Simulation summary

DFT-PBEsol gives one Sb adatom at the triangular-microfaceted B step of the Pd(111) surface (remark: the program warned about an electronic state) a distance to the nearest Pd atom (at the step's foot) of 2.58 Å, a Bader charge (at the step's foot) of 0.61 e and a magnitude of its Hirshfeld spin moment (at the step's foot) of 0.00 μB.